Computed values

- rhombohedral LuAl2BO6 (R32, No. 155): PBEsol (remark: doubtful) E_f -2.70 eV atom⁻¹
- monoclinic Pb7GeO8 (Cm, No. 8): PBE (remark: doubtful: it includes the strain energy of another functional's geometry) E_f -1.05 eV atom⁻¹
- hexagonal HfCrN2 (P-6m2, No. 187): PET-OMat-S (machine-learned potential) E_f -0.84 eV atom⁻¹
- tetragonal Rb2CuBiF6 (P4/mmm, No. 123): PBE+D3 (remark: doubtful: it includes the strain energy of another functional's geometry) E_f -2.26 eV atom⁻¹
- Sc2InGaS6 (Cm): LDA E_f -1.39 eV atom⁻¹
- TaWCN (P3m1): PBE E_f -0.13 eV atom⁻¹
- Ti2Rh5Cu2Al5 (P4mm): SevenNet-l3i5 (machine-learned potential) E_f -0.80 eV atom⁻¹
- orthorhombic Ga3InP3Sb (Pmm2, No. 25): r²SCAN E_f -0.35 eV atom⁻¹
- AuAlBr4 (R-3m): SevenNet-0 (machine-learned potential) (remark: doubtful: it includes the strain energy of another functional's geometry) E_f -0.44 eV atom⁻¹
- Mn2P (P-62m): PBEsol E_f -0.59 eV atom⁻¹
- tetragonal Cd2Ta3 (P4/mbm, No. 127): PET-OMat-S (machine-learned potential) E_f 0.67 eV atom⁻¹
- orthorhombic WMoSi4 (Cmme, No. 67): r²SCAN E_f -0.38 eV atom⁻¹
- rhombohedral Si2AlMo2N5 (R3m, No. 160): PBE (remark: doubtful: it includes the strain energy of another functional's geometry) E_f -0.43 eV atom⁻¹
- orthorhombic TiGeO4 (Pmn21, No. 31): MACE-MPA-0+D3(BJ) (machine-learned potential) E_f -2.55 eV atom⁻¹
- wurtzite SiGe: LDA E_f 0.03 eV atom⁻¹
- B1 lead(II) sulfide, initial space group R3m: LDA E_f -0.62 eV atom⁻¹; vs measured: formation enthalpy -100.4 kJ/mol (298 K)
- InGaAl2Se6 (Pm): PBE+D3(BJ) (remark: doubtful: it includes the strain energy of another functional's geometry) E_f -0.65 eV atom⁻¹
- TaSSe (P-3m1), P-3m1 order with 25% unlike pairs: PBE+D3(BJ) E_f -0.99 eV atom⁻¹
- trigonal GaGe2SbTe5 (P3m1, No. 156): PBEsol (remark: doubtful: it includes the strain energy of another functional's geometry) E_f -0.11 eV atom⁻¹
- tetragonal MgZr2P3Cl (P4/mmm, No. 123): MACE-MPA-0 (machine-learned potential) E_f -1.03 eV atom⁻¹
- tetragonal ScLuAl2O6 (I-42m, No. 121): r²SCAN E_f -3.46 eV atom⁻¹
- monoclinic Mn5O8 (C2/m, No. 12): RPBE (remark: doubtful: it includes the strain energy of another functional's geometry) E_f -1.56 eV atom⁻¹
- orthorhombic Mg3VN3 (Cmcm, No. 63): WC E_f -1.13 eV atom⁻¹
- trigonal Co3NiSiPb (P3m1, No. 156): PBEsol E_f 0.05 eV atom⁻¹